DFT results

| formula | case | functional | remark | result |
|---|---|---|---|---|
| bare monoclinic ZrO2(-111) | reaction SiH(NMe2)3 → SiH(NMe2)2* + NMe2* (dissociative adsorption), slab area 1.33 nm² per cell | RPBE//r²SCAN+rVV10 | not checked against measurements | adsorption energy E_ads of the reactant (negative = exothermic) 0.78 eV; final-state energy referenced to the separated reactants 0.62 eV; reaction energy referenced to the separated reactants, for the most favorable site found -0.29 eV |
| rutile SnO2(110) fluorinated to a coverage of 9.3 F atoms/nm² | ligand transfer F* + Hhfac → hfac* + HF, which hands hfac to a top Sn atom (originally bonded to 5 O and 1 F), 1.29 nm^2 surface supercell | rev-vdW-DF2//r²SCAN+rVV10 | not checked against measurements; sensitive to the slab's thickness | E_ads before reaction (negative = bound) -0.46 eV; ΔE from separated reactants to adsorbed products, prior to desorption 0.27 eV; reaction energy from the separated reactants to the separated products, in the surface's lowest form found 0.42 eV |
| ZnF2(110) with a single extra ZnF2 formula unit | ligand transfer F* + Hhfac → hfac* + HF, which hands hfac to the added Zn atom (originally bonded to 5 F), 1.65 nm^2 surface supercell | HSE06-D3(BJ)//r²SCAN+rVV10 | not checked against measurements | E_ads before reaction (negative = bound) -1.25 eV; overall reaction energy, separated reactants to separated products -0.83 eV; ΔE from separated reactants to adsorbed products, prior to desorption -1.15 eV; desorption energy of the product molecule 0.32 eV |
| (100)-oriented β-ZrF4 surface | ligand transfer F* + SiBr4 → Br* + SiFBr3, which hands Br to a top Zr atom (originally bonded to 6 F), 1.54 nm^2 surface supercell | RPBE//r²SCAN+rVV10 | not checked against measurements | E_ads before reaction (negative = bound) 0.70 eV; ΔE from separated reactants to adsorbed products, prior to desorption 0.72 eV; reaction energy from the separated reactants to the separated products, in the surface's lowest form found -0.04 eV |
| bare Rh(111) | reaction NH3 → NH2* + H* (dissociative adsorption), 0.99 nm² cell | RPBE//r²SCAN+rVV10 | not checked against measurements; its electronic state is in doubt; r2SCAN+rVV10's magnetism here may be an artefact | E_ads before reaction (negative = bound) -0.58 eV; product energy referenced to the separated reactants -0.23 eV |
| bare InP(110) | etch step *InCl + HCl(g) → *InCl-Cl + H (on 1 P), where Cl is shared with In (HCl splitting its H-Cl bond; once the site has reacted with 1 HCl), 1.47 nm² cell | rev-vdW-DF2//r²SCAN+rVV10 | not checked against measurements | E_ads before reaction (negative = bound) -0.71 eV |
| a-Si3N4 surface at coverages of 4.3 nm⁻² for NH2 and 4.3 nm⁻² for NH | etch step (*N)Si(OH)3 + H2O(g) → *NH + Si(OH)4(g) (H2O breaking the last Si-N back bond, with a neighbouring group of the surface as the proton's relay; once the site has reacted with 2 H2O), at the Si atom initially coordinated to three O at 1.62, 1.64 and 1.64 Å and one N at 1.75 Å, breaking the 1.75 Å bond, 1.16 nm² supercell | r²SCAN+rVV10 | not checked against measurements; one patch of a glass that a learned potential made; one site of one small amorphous model; the surface is metastable, as it has a lower form | adsorption energy E_ads before reaction (negative = exothermic) -0.59 eV |
| Ge(100)-2×1 covered by SH and H (one each per dimer), same-side SH arrangement along the dimer row | reaction S-H* + WF6 → S-WF5* + HF (first ligand exchange), periodic surface cell, 1.28 nm² | HSE06-D3(BJ)//r²SCAN+rVV10 | not checked against measurements | E_ads before reaction (negative = bound) -0.39 eV; reaction energy ΔE, separated reactants → separated products 0.09 eV; energy of the adsorbed products relative to the separated reactants, before desorption 0.09 eV; desorption energy E_des (gaseous product) 0.00 eV |
| Si(100)-(2×1), with one F on each dimer atom | etch step CF3(g) → CF3 (on the site's neighbour Si), with none of the surface's bonds parted (the first reaction of CF3• near the Si-Si back bond of (*Si)2(*SiF)SiF), 1.18 nm² cell | r²SCAN+rVV10 | not checked against measurements | adsorption energy E_ads before reaction (negative = exothermic) -0.30 eV; relative energy of the product (separated reactants = 0) -0.27 eV |
| hydroxylated α-phase Al2O3(0001) at 15.3 bridging OH per nm² | reaction O-H* + Pt(acac)2 → O-Pt(acac)* + Hacac (first ligand exchange), slab area 1.37 nm² per cell | r²SCAN+rVV10 | not checked against measurements | adsorption energy E_ads of the reactant (negative = exothermic) -1.58 eV; overall reaction energy ΔE (isolated reactants → isolated products) 0.38 eV; reaction energy ΔEr before product desorption, referenced to the separated reactants 0.03 eV; desorption energy of the gaseous byproduct 0.36 eV |
| Si0.5Ge0.5(100) surface with every dimer capped by OH at Si and H at Ge, on alternating sides of the row | reaction O-H* + InMe3 → O-InMe2* + CH4 (first ligand exchange), periodic surface cell, 1.22 nm² | ωB97M-V//r²SCAN+rVV10 | not checked against measurements; one random arrangement of the alloy | E_ads before reaction (negative = bound) -1.06 eV; reaction energy ΔE, separated reactants → separated products -1.49 eV; energy of the adsorbed products relative to the separated reactants, before desorption -1.59 eV; desorption energy E_des (gaseous product) 0.10 eV |
| hydroxylated m-HfO2(-111) slab carrying 2.3 terminal OH and 2.3 bridging OH groups per square nanometre | reaction O-H* + ZnCl2 → O-ZnCl* + HCl (first ligand exchange), slab area 1.31 nm² per cell | rev-vdW-DF2//r²SCAN+rVV10 | not checked against measurements | adsorption energy E_ads of the reactant (negative = exothermic) -2.12 eV; overall reaction energy ΔE (isolated reactants → isolated products) 0.51 eV; ΔE_rxn (separated reactants → separated products, best site found) 0.01 eV; reaction energy ΔEr before product desorption, referenced to the separated reactants -0.10 eV; desorption energy of the gaseous byproduct 0.61 eV |